Simulation summary

[PBEsol] SrMnGe [P4/nmm]: formation energy = -0.30 eV per atom
[PBEsol+D3] PNO2F6 [Cmmm] (remark: doubtful: it relaxed to a cell whose proportions differ from the given one's by over 8%): formation energy = -1.87 eV per atom
[MACE-MPA-0 (machine-learned potential)] NaIn2GaBr4 [P2/m]: formation energy = -0.99 eV per atom
[r²SCAN] In2Al3GaAs4Sb2 [Cm]: formation energy = -0.37 eV per atom
[OFR2] V6AlGa [Pm-3] (remark: doubtful: it includes the strain energy of another functional's geometry): formation energy = -0.18 eV per atom
[r²SCAN] TaNbTe2 [P-62m]: formation energy = -0.01 eV per atom
[optB88-vdW] SrCaMn4Ge4 [Cmmm] (remark: doubtful: it includes the strain energy of another functional's geometry): formation energy = -0.25 eV per atom
[r²SCAN] Ca2GeSe3 [P-3m1]: formation energy = -1.55 eV per atom
[r²SCAN] InN [P-6m2]: formation energy = 0.48 eV per atom [experiment: InN (P63mc): formation enthalpy -4.8 kcal/mol (298 K)]
[LDA] BaBiO2Cl [Cmcm]: formation energy = -2.33 eV per atom
[LAK] Au2Ni2SnSb [I4mm] (remark: doubtful: it includes the strain energy of another functional's geometry): formation energy = 0.06 eV per atom
[PET-OMAD-S+D3(BJ) (machine-learned potential)] In2Te5 [I4/m]: formation energy = -0.16 eV per atom [experiment: In2Te5 (phase not stated): formation enthalpy -175.3 kJ/mol (298.15 K)]
[r²SCAN] BiSbO4 [P1]: formation energy = -1.30 eV per atom
[LAK] ZrSn2 [Cmcm] (remark: doubtful: it includes the strain energy of another functional's geometry): formation energy = -0.24 eV per atom
[PET-MAD-S 1.6+D3(BJ) (machine-learned potential)] Sr4SeSBr4 [C2/m]: formation energy = -2.55 eV per atom
[PBEsol] CsRb3Pt2H4 [Amm2]: formation energy = -0.27 eV per atom
[r²SCAN] VFe2 [I4/mmm] (remark: doubtful): formation energy = -0.13 eV per atom
[rev-vdW-DF2] SrAl2S4 [I422]: formation energy = -1.61 eV per atom
[MS0] InAg6Al [P-6m2] (remark: doubtful: it includes the strain energy of another functional's geometry): formation energy = -0.10 eV per atom
[PET-OMAD-S (machine-learned potential)] In6P3AsSb2 [P3m1]: formation energy = -0.12 eV per atom
[PBEsol] Bi3Tl3Se2STe3 [Cm]: formation energy = -0.34 eV per atom
[PBEsol] MgPtO3 [Cmcm]: formation energy = -1.41 eV per atom
[PET-OMAD-S (machine-learned potential)] SrCaRu4P4 [Cmmm]: formation energy = -0.96 eV per atom
[PBEsol+D3(BJ)] CdZnTe2 [P3m1]: formation energy = -0.27 eV per atom